According to HSE06-D3(BJ)//r²SCAN+rVV10 with a CCSD(T) cluster correction, the etch step (*N)2(*NH)SiF + HCl(g) → (*N)(*NH)SiClF + *NH (HCl breaking the Si-N back bond (to *N)) on (0001) face of beta-Si3N4 bearing 6.0 fluorine atoms and 6.0 NH groups per square nanometer (1.50 nm² supercell) (remark: not checked against measurements) has a ΔE_ads prior to reaction (< 0 when bound) of -0.25 eV and an E_rxn (product minus isolated reactants) of 1.50 eV. At the HSE level, Hg on Ge's site in rutile GeO2 (space group P42/mnm) (charge -1, spin 1/2, about D2h symmetry, nucleus: Hg with 6 O at 2.09 to 2.15 Å, part of the defect and with the most spin) (remark: the isotropic part lacks core polarization) shows an isotropic hyperfine constant a_iso of mercury-199 of -1497 MHz and an anisotropic ¹⁹⁹Hg hyperfine constant b (A∥ = a + 2b) of -185 MHz. At the r²SCAN with HSE06 band edges level, interstitial Au in MgZnO2 (space group Pmc21) (an ordered alloy, in the growth that favours it most, with chemical potentials relative to the elements of 0 eV for Au) (remark: a lower state may be missing; the defect may not keep this charge in a larger cell; an unsure finite-size correction; not checked against measurements) shows a defect formation energy ΔH_D,q (q = +3, E_F = E_V) of 1.36 eV. At the HSE06 on r²SCAN+rVV10 geometries level, o-HfO2 (Pca2₁, polar) with 3.12% of O sites vacant and uncompensated ((111) film at +2% biaxial strain, Hf32O62 cell, lowest unconstrained path found for polarization reversal in 32 formula units) (remark: not checked against measurements; the saddle is unconfirmed; a path that begins at a vacancy wasn't tried) shows a barrier height for polarization switching of 37.9 meV per formula unit.